First-principles data

At the the study of doping limits (r2SCAN, against HSE06's band edges) level, cesium copper oxide (CsCuO) (space group #63) shows an n-type Fermi-level pinning position below the conduction band edge of 0.17 eV and a p-type Fermi level limit above E_v of -0.85 eV.
At the the study of doping limits (r2SCAN+rVV10, against HSE06's band edges) level, In2GeTe (space group I-42d) shows an n-type Fermi-level pinning position below the conduction band edge of -0.404 eV and a p-type Fermi level limit above E_v of 0.15 eV.
At the the study of doping limits (r2SCAN+rVV10, against HSE06's band edges) level, GeClF₃ (space group #36) shows an n-type Fermi-level pinning position below the conduction band edge of 1.20 eV.
According to the study of doping limits (r2SCAN+rVV10, against HSE06's band edges), calcium aluminum arsenide (Ca₃AlAs₃) (space group #62) has an n-type Fermi-level pinning position below the conduction band edge of -0.23 eV and a p-type Fermi level limit above E_v of -0.18 eV.
According to the study of doping limits (r2SCAN+rVV10, against HSE06's band edges), α-GeSe has an n-type Fermi-level pinning position below the conduction band edge of 0.46 eV.
According to the study of doping limits (r2SCAN+rVV10, against HSE06's band edges), magnesium bismuth antimonide (Mg₃BiSb) (space group #156) has an n-type Fermi-level pinning position below the conduction band edge of -0.39 eV.
According to the study of doping limits (r2SCAN, against HSE06's band edges), lanthanum bismuth copper sulfide (La₂BiCuS₅) (space group #62) has an n-type Fermi-level pinning position below the conduction band edge of 0.66 eV, a p-type Fermi level limit above E_v of -0.18 eV and a higher of the two doping limits, each measured into the gap from its band edge of 0.66 eV.
According to the study of doping limits (r2SCAN, against HSE06's band edges), Cu2ZnSiTeS3 (space group Cm) has an n-type Fermi-level pinning position below the conduction band edge of 1.20 eV, a p-type Fermi level limit above E_v of 0.05 eV and a higher of the two doping limits, each measured into the gap from its band edge of 1.20 eV.
At the the study of doping limits (r2SCAN+rVV10, against HSE06's band edges) level, SbAsSe₃ (space group #62) shows an n-type Fermi-level pinning position below the conduction band edge of 0.20 eV and a p-type Fermi level limit above E_v of 0.00 eV.
According to the study of doping limits (r2SCAN, against HSE06's band edges), β-ZnP₂ (space group #14) has an n-type Fermi-level pinning position below the conduction band edge of -0.46 eV and a p-type Fermi level limit above E_v of -0.90 eV.
According to the study of doping limits (r2SCAN+rVV10, against HSE06's band edges), Mg2Al2Te2S3 (space group P-3m1) has an n-type Fermi-level pinning position below the conduction band edge of 0.454 eV and a p-type Fermi level limit above E_v of 1.25 eV.
At the the study of doping limits (r2SCAN+rVV10, against HSE06's band edges) level, SiAsS (space group #2) shows an n-type Fermi-level pinning position below the conduction band edge of 0.17 eV and a p-type Fermi level limit above E_v of -0.37 eV.
At the the study of doping limits (r2SCAN, against HSE06's band edges) level, CdGaSbTe (space group #160) shows an n-type Fermi-level pinning position below the conduction band edge of -0.50 eV and a p-type Fermi level limit above E_v of -0.06 eV.
According to the study of doping limits (r2SCAN+rVV10, against HSE06's band edges), cadmium indium tin arsenide (CdIn₂SnAs₄) (space group #121) has an n-type Fermi-level pinning position below the conduction band edge of -0.55 eV, a p-type Fermi level limit above E_v of 0.18 eV and a doping limit (lesser of n-type and p-type) of -0.55 eV.
At the the study of doping limits (r2SCAN, against HSE06's band edges) level, BaCdO2 (space group Pnma) shows an n-type Fermi-level pinning position below the conduction band edge of -0.61 eV and a p-type Fermi level limit above E_v of 0.41 eV.
At the the study of doping limits (r2SCAN, against HSE06's band edges) level, zinc indium gallium oxide (Zn₃InGaO₆) (space group #160) shows an n-type Fermi-level pinning position below the conduction band edge of -0.27 eV and a p-type Fermi level limit above E_v of 1.70 eV.
According to the study of doping limits (r2SCAN+rVV10, against HSE06's band edges), magnesium cadmium sulfide (MgCd₃S₄) (space group #215) has an n-type Fermi-level pinning position below the conduction band edge of -0.56 eV, a p-type Fermi level limit above E_v of 0.20 eV and a doping limit (lesser of n-type and p-type) of -0.56 eV.
According to the study of doping limits (r2SCAN+rVV10, against HSE06's band edges), InAsS₃ (space group #36) has an n-type Fermi-level pinning position below the conduction band edge of 0.52 eV and a p-type Fermi level limit above E_v of 0.14 eV.
At the the study of doping limits (r2SCAN+rVV10, against HSE06's band edges) level, chalcopyrite MgSnP₂ shows an n-type Fermi-level pinning position below the conduction band edge of 0.24 eV and a p-type Fermi level limit above E_v of 0.65 eV.
According to the study of doping limits (r2SCAN+rVV10, against HSE06's band edges), PbSb₂Te₄ (space group #166) has an n-type Fermi-level pinning position below the conduction band edge of 0.38 eV, a p-type Fermi level limit above E_v of -0.08 eV and a higher of the two doping limits, each measured into the gap from its band edge of 0.38 eV.
According to the study of doping limits (r2SCAN, against HSE06's band edges), Li₂CdSiS₄ (space group #31) has an n-type Fermi-level pinning position below the conduction band edge of 1.06 eV, a p-type Fermi level limit above E_v of 0.96 eV and a higher of the two doping limits, each measured into the gap from its band edge of 1.06 eV.
According to the study of doping limits (r2SCAN, against HSE06's band edges), lithium aluminum telluride (LiAlTe₂) (space group #122) has an n-type Fermi-level pinning position below the conduction band edge of 0.86 eV, a p-type Fermi level limit above E_v of 0.29 eV and a higher of the two doping limits, each measured into the gap from its band edge of 0.86 eV.
According to the study of doping limits (r2SCAN+rVV10, against HSE06's band edges), HgGa₄As₄S (space group #160) has an n-type Fermi-level pinning position below the conduction band edge of 0.03 eV, a p-type Fermi level limit above E_v of 0.64 eV and a higher of the two doping limits, each measured into the gap from its band edge of 0.64 eV.
At the the study of doping limits (r2SCAN, against HSE06's band edges) level, CuPt-ordered InGaP₂ (space group #160) shows an n-type Fermi-level pinning position below the conduction band edge of -0.52 eV, a p-type Fermi level limit above E_v of -0.48 eV and a higher of the two doping limits, each measured into the gap from its band edge of -0.48 eV.